Simulation summary

formula, space group, case, method, remark, result
Zr segregated at the Σ3 (112)[1-10] symmetric tilt grain boundary in fcc Al, -, one solute per 0.78 nm² of boundary area, RPBE, the same calculation in r2SCAN missed its lab check; may depend on the cell's size, "segregation energy at the most stable site, relative to a substitutional site in bulk Al (negative = favorable segregation) -0.45 eV"
clean GaAs(110), -, "etch step *GaCl + HCl(g) → *GaCl-Cl + H (on 1 As), where Cl is shared with Ga (HCl splitting its H-Cl bond; once the site has reacted with 1 HCl), 1.35 nm² slab model", HSE06-D3(BJ)//r2SCAN+rVV10, "its k-points omit Γ, so the gap may be too wide; the molecule first splits at other atoms; the saddle covers only a later part of the step", calculated energy gap Eg of the thin slab with its surface states at the transition state 2.04 eV
amorphous In-Ga-Zn oxide (In:Ga:Zn = 4:1:1), -, "O atom (bonded to 4 In; 3.93 Å from the defect) at an O vacancy holding two H (charge 0; as two H on metals; the missing O was bonded to 3 In and 1 Zn; nearest metals In at 2.2 Å, Zn at 2.2 Å, In at 2.3 Å, In at 2.5 Å and Ga at 3.2 Å)", HSE06 on r2SCAN geometries, such values missed their lab check; a learned potential made the glass, ¹⁷O quadrupolar coupling constant C_Q 2.34 MHz
cubic InP, F-43m, "In antisite on the P site, charge state -1, total spin 1/2, point group approx. Cs", DD-PBE0 on HSE06 geometries, -, net spin magnetization summed over all In sites 0.62 electrons; net spin magnetization summed over all P sites 0.38 electrons
amorphous form of InGaZnO4, -, "Ga atom (neighbours O at 1.81, 1.81, 1.84 and 1.87 Å; nearest metal Zn at 2.98 Å; 5.05 Å from the defect) at an O vacancy holding one H (charge 0; as H on metal; the missing O was bonded to 1 In, 1 Ga and 2 Zn; nearest metals Ga at 2.0 Å, Zn at 2.2 Å, In at 2.3 Å, Zn at 2.4 Å and In at 3.5 Å)", HSE06 on r2SCAN geometries, a learned potential made the glass; it may ionize in a larger cell; this form is never the stable one in HSE06, s-like net spin within the atom's PAW radius 0.005 electrons; spin-up minus spin-down p occupancy of the atom's PAW sphere 0.003 electrons; d-orbital spin population in the atom's PAW sphere 0.001 electrons
a-Ga-Zn-O (cation ratio Ga:Zn = 1:2), -, "Zn atom (with a share of the trapped electrons; neighbours O at 1.97, 2.05 and 2.22 Å; nearest metal Zn at 2.34 Å; 2.39 Å from the defect) at interstitial H (charge -1; as a hydroxyl; nearest metals Zn at 2.2 Å, Zn at 2.4 Å, Zn at 2.4 Å, Zn at 2.4 Å and Zn at 2.7 Å)", LAK on r2SCAN geometries, "such values missed their lab check; a learned potential made the glass; metals trap two of the electrons, and in HSE06 such forms are almost never as stable as charge +1; includes a lasting rearrangement of the glass; the sign means little, as η is near 1", ⁶⁷Zn quadrupolar coupling constant C_Q 26.5 MHz; asymmetry parameter η of the electric field gradient tensor 0.90
the gas-phase ligand exchange ScBr3 + SiCl(CH3)3 → ScBr2Cl + SiBr(CH3)3, -, -, CCSD(T)//ωB97X-D3(BJ), not checked against measurements, ΔH of reaction at 298 K 4.6 kJ/mol
HfZrO4, Pc, "Al on Zr's site next to Y on Hf's site, polar orthorhombic phase, Hf and Zr in alternate (001) planes, charge -2, atom: Al with 6 O at 1.86 to 2.09 Å, part of the defect", HSE06 ΔSCF on r2SCAN geometries, "such values missed their lab check, which had only other elements", ΔEB(Al 2p) relative to Al_Hf (q = -1) -0.20 eV
a-In-Ga-O (cation ratio In:Ga = 3:1), -, "O atom (bonded to 2 In and 2 Ga; 3.93 Å from the defect) at an O vacancy holding one H (charge +1; as H on metal; the missing O was bonded to 4 In; nearest metals In at 2.0 Å, In at 2.2 Å, In at 2.4 Å, In at 2.6 Å and In at 3.3 Å)", HSE06 on r2SCAN geometries, such values missed their lab check; a learned potential made the glass, ¹⁷O quadrupolar coupling constant C_Q 3.40 MHz
Mo(110)-(2×1) with 0.5 ML of O in threefold hollow sites, -, "C atom (in C13H17HfO; bonded to 3 H and C; 3.0 Å above the adsorbate-free surface's top heavy atom) of reacted Hf(MeCp)2Me(OMe) (split into C13H17HfO (on Mo and O) and CH3 (on Mo)), at a coverage of 0.55/nm²", r2SCAN ΔSCF on r2SCAN+rVV10 geometries, "its lab check passed, but had no case like this; other products may be lower", BE(C 1s) relative to the Fermi edge with single-line experimental calibration 285.13 eV
reaction Ir(C2H4)2(acac)* → Ir(CH3C(O)CC(CH3)O)(C2H4)2* + H* on Ir(211) precovered with 6.6 CH3 per nm², -, "1.82 nm² cell, acac: acetylacetonate", RPBE//rev-vdW-DF2, "the barrier may be far too high, as the path may not begin at the reactant's lowest pose; DFT didn't follow the whole path; it binds differently on the clean surface", "coverage-induced shift of the transition-state energy from its clean-surface value, both relative to the gas phase 4.45 eV"
"SiH3CH3 on the CO-modified CoSi2(111) slab (silicon termination, initial CO surface density 3.6 per nm²)", -, lateral cell area: 1.12 nm², rev-vdW-DF2, -, C–H bond length in the adsorbate 1.10 Å; C–Si bond length in the adsorbate 1.88 Å; longest Si-H bond length in the adsorbate 1.50 Å
bare Pt(111), -, "ordered monolayer of the carboxylic acid C13H23F3O2 (R-COOH → RCOO* + ½ H2, R = 12,12,12-trifluorododecyl), 4.28 molecules per nm², 2 per cell", BEEF-vdW on rev-vdW-DF2 geometries, this kind of calculation missed its lab check; such changes were mostly too negative, work function difference (coated minus uncoated) -0.43 eV
Os, P63/mmc, "free-standing 0.65 nm thick (0001) film, thickness: 3 atomic layers, top-side adsorbate: ordered N at 7.7 atoms/nm², temperature: 300 K, transport direction: [1-100]", PBEsol on rescaled r2SCAN geometries, not checked against measurements, ballistic conductance per width G/W at -0.2 eV relative to the Fermi level 9.43 G₀/nm; ballistic conductance per width G/W at -0.1 eV relative to the Fermi level 10.6 G₀/nm; ballistic conductance per width G/W at +0.1 eV relative to the Fermi level 10.5 G₀/nm; ballistic conductance per width G/W at +0.2 eV relative to the Fermi level 9.86 G₀/nm
gas-phase dissociative electron attachment e⁻ + BMe3(NHMe2) → BMe2(NHMe2) + CH3⁻, -, -, ωB97M-V//ωB97X-D3(BJ), not checked against measurements, minimum energy thermochemically required for the reaction at 0 K 4.12 eV
a-In-Ga-O (cation ratio In:Ga = 1:5), -, "Ga atom (bonded to 5 O; to 4 O without the defect; 2.48 Å from the defect) at interstitial H (charge -1; as a hydroxyl; nearest metals Ga at 2.4 Å, Ga at 2.5 Å, In at 2.6 Å, Ga at 3.0 Å and Ga at 3.1 Å)", HSE06 on r2SCAN geometries, "such values missed their lab check; a learned potential made the glass; metals trap two of the electrons, and in HSE06 such forms are almost never as stable as charge +1", ⁷¹Ga quadrupolar coupling constant C_Q -16.7 MHz
reaction Hf(N(CH3)2)4(NH)* → Hf(N(CH3)2)3(NH)* + N(CH3)2* on Hf/N-terminated HfN(100), -, -, harmonic transition-state theory on rev-vdW-DF2, this method missed its lab check on barriers, lg(k_fwd/s⁻¹) at 200 °C 6.9; lg(k_fwd/s⁻¹) at 300 °C 8.1; lg(k_fwd/s⁻¹) at 400 °C 8.8; base-10 logarithm of the per-site reverse rate constant in s⁻¹ at 300 °C and unit coverages 2.6
the reaction SiN(CH3)2* + H* → HN(CH3)2* + Si* on Sc/Si-terminated ScSi(010) (axes c < a < b), -, -, r2SCAN+rVV10//rev-vdW-DF2, not checked against measurements, reaction energy at infinite separation of the adsorbed species -0.16 eV
4H-SiC, P63mc, "Si on C's site next to vanadium (V, which isn't a vacancy) on Si's site, 4H polytype, charge 0, spin 1/2, on the quasi-cubic site of C and the quasi-cubic site of Si, about C1 symmetry, nucleus: C with 3 Si at 1.85 to 1.86 Å and 1 V at 1.99 Å, 1.99 Å from the atom with the most spin", r2SCAN on HSE06 geometries, in a test radical the isotropic part was over 25% off the all-electron value, ¹³C Fermi contact term a -7.24 MHz; dipolar ¹³C hyperfine coupling constant T (A∥ = a_iso + 2T) 2.92 MHz
atomic H adsorbed on Rh(111) precovered with 2.5 Me-amd per nm², -, "1.57 nm² cell, Me-amd: N,N'-dimethylacetamidinate", r2SCAN+rVV10//rev-vdW-DF2, the same calculation in rev-vdW-DF2 missed its lab check on clean surfaces; the slab's lower magnetic state isn't used, H2(g)-referenced formation energy -0.62 eV
a-In-Zn-O (cation ratio In:Zn = 2:1), -, "O atom (bonded to 3 In and 1 Zn; 2.96 Å from the defect) at interstitial H (charge -1; as H on metal; nearest metals Zn at 1.8 Å, In at 1.9 Å, Zn at 2.3 Å, Zn at 2.9 Å and In at 3.5 Å)", r2SCAN meta-GGA, "not checked against measurements; a learned potential made the glass; usually not the lowest form at this charge; without the cell's charged background, about 0.2 eV higher per unit of positive charge; with the core hole its sign may differ", initial-state O 1s core-level shift (CLS) from the mean O binding energy in the defect-free film 0.25 eV; initial-state ΔBE(O 1s) vs. the same atom without the defect 0.03 eV
amorphous SiO2 surface carrying 4.1 × 10¹⁴ OH/cm², -, "band of the antisymmetric Si-Cl stretch of Cl bonded to Si (one mode per cell) at the reacting site after the step O-H* + Si(nPr)Cl3 → O-Si(nPr)Cl2* + HCl, A_cell = 1.5 nm²", r2SCAN+rVV10, "not checked against measurements; one small patch, and a learned potential made the glass; the product may have lower forms", surface-normal component of the infrared intensity per cell 53 km/mol
GaN(10-10) slab whose top Ga atoms each carry one NH2 and whose top N atoms each carry one H, -, "reaction N-H* + WF6 → N-WF5* + HF (first ligand exchange), lateral cell size 0.99 nm²", HSE06-D3(BJ)//r2SCAN+rVV10, r2SCAN+rVV10 missed its lab check on barriers; other bonds change too, energy barrier relative to the adsorbed reactants 0.92 eV; E(TS) − E(separated reactants) -0.69 eV; back-reaction barrier from the surface-bound products 1.28 eV
zinc-blende ZnS, -, "P-on-S substitution, total magnetic moment 1 μB for q = 0 and 0 μB for q = -1", DD-r2SCAN, such values missed their lab check, emission FWHM at 0 K for electron capture in charge state 0 0.31 eV; 0 K emission peak width (FWHM) for capture of a VBM hole by the -1 charge state 0.21 eV